First-principles data

formula & space group & case & method & substitutional energy [eV] \\
\hline
tellurium & P212121, No. 19 & substitutional Bi (site 2 of 4), on 1 of 32 sublattice sites & PET-OMAD-S (machine-learned potential) & 0.07 \\